According to r2SCAN+rVV10, Mg2PN3 [Cmc21] has a flatness of the equilibrium shape of 1.042, a mean surface energy of the equilibrium shape of 1.94 J/m² and a formation energy of a 5 nm particle of -1.002 eV per atom.
According to r2SCAN+rVV10, Bi2 Ca1 [C2/m] (remark: with most of the surface rearranged) has a flatness of the equilibrium shape of 1.062, a mean surface energy of the equilibrium shape of 0.42 J/m² and a formation energy of a 5 nm particle of -0.382 eV per atom.